Calculated properties

formula, space group, system, method, result
Bi2CoFeO6, P4mm, -, HSE06 hybrid DFT, V/N 13.2 Å³/atom
PbBiO2I, P4/mmm, "temperature: 300, doping: 20", scattering in proportion to the density of states in r2SCAN with spin-orbit coupling, "S (n-type, 10²⁰ cm⁻³, 300 K, τ ∝ 1/DOS) -33 uV/K; p-type Seebeck coefficient S (10²⁰ cm⁻³, 300 K, DOS-proportional scattering) 175 uV/K"
CuInSiTe4, I-4, -, HSE06 hybrid DFT, computed band gap Eg 1.75 eV
Ba2Ag2W3O12, P1, -, r2SCAN meta-GGA, computed minimum direct energy gap 2.92 eV
Sc3PtO, Pm-3m, -, DFT (PBE), V/N 16.3 Å³/atom
KCo2O3, Cc, -, r2SCAN+U, site magnetic moment (max.) 2.74 μ_B; saturation magnetic polarisation Js 0.14 T; energy of the lowest non-ferromagnetic order relative to the ferromagnetic state -133 meV per magnetic atom
Lu3Os4Ge2, P-62m, -, r2SCAN meta-GGA, formation energy from the elements -0.46 eV/atom
Sr2Mn2AgAs3, P3m1, -, r2SCAN meta-GGA, site magnetic moment (max.) 4.11 μ_B; saturation magnetic polarisation Js 0.00 T; magnitude of the spin polarization at the Fermi level 59 %; energy of the lowest non-ferromagnetic order relative to the ferromagnetic state -270 meV per magnetic atom
Ba2BiH, P4/nmm, "gap: HSE06, wavelength: 589, thickness: 500", "an independent-particle absorption spectrum (r2SCAN+rVV10, shifted to HSE06's gap)", computed offset of the absorption edge above Eg 0.03 eV; polarization anisotropy of the absorption onset 0.47 eV; α at λ = 589 nm 9.30 per μm; photovoltaic efficiency limit for an absorber thickness of 500 nm 31.0 %; n(589 nm) 3.79; double refraction for 589 nm light 0.441
K2AgBi, Cmcm, -, r2SCAN meta-GGA, ρ_calc 4.58 g/cm3; decomposition energy (negative if stable) -25 meV/atom; crystal binding energy relative to isolated atoms 2.14 eV/atom
C8P4S3, Cm, -, r2SCAN+rVV10, formation energy from the elements -0.05 eV/atom
CaB2S4, I-4, -, PBE0, computed band gap Eg 5.20 eV
Sc5As3P, P4/nmm, -, "PBEsol, at 300 K with vibrations", PBEsol volume at room temperature including vibrational effects 19.50 Å³/atom
AuGa, Pnma, -, r2SCAN meta-GGA, formation energy from the elements -0.22 eV/atom
LiSiO, P-3m1, -, r2SCAN+rVV10, formation energy from the elements -1.67 eV/atom
TiBeSi, P-6m2, -, r2SCAN meta-GGA, V/N 12.6 Å³/atom